First-principles data

[r²SCAN+rVV10] clean InSb(110) surface, reaction H2S(g) → SH* + H* (dissociative adsorption; SH goes to the In atom and H to the Sb atom) at two bonded surface atoms (bare In and bare Sb), 1.80 nm² supercell: S-In bond length of the newly formed bond in the product = 2.43 Å, H-Sb bond length of the newly formed bond in the product = 1.75 Å
[r²SCAN+rVV10] clean InP(110), reaction H2S(g) → SH* + H* (dissociative adsorption; SH goes to the In atom and H to the P atom) at two top atoms that face each other across a trough (bare In and bare P), 1.47 nm² cell: length of the newly formed S–In bond in the product = 2.47 Å, length of the newly formed H–P bond in the product = 1.42 Å